Calculated properties

Task: estimate the r²SCAN result for a defect pair of a fluorine dopant on an oxygen site and interstitial hydrogen in ordered Hf₀.₅Zr₀.₅O₂ in Pc, no. 7 (O site, CN = 1 Hf + 2 Zr, ⟨d⟩ = 2.11 Å, M = 1 μB (q = +1) and 0 μB (q = 0), metastable geometry for q = +1) (remark: one charge is never the lowest (negative U); the host also self-traps holes; such energies were too low in their lab check).
Answer: vertical absorption energy for exciting a valence band electron to the defect at charge +1 3.03 eV